Calculated properties

the Σ29 (520)[001] symmetric tilt grain boundary in diamond-cubic Si by r2SCAN (remark: from thin grains and few k-points, so it can be tenths of an eV off) -> E_HOMO − E_VBM,bulk -0.16 eV, lowest unoccupied level relative to the bulk CBM 0.07 eV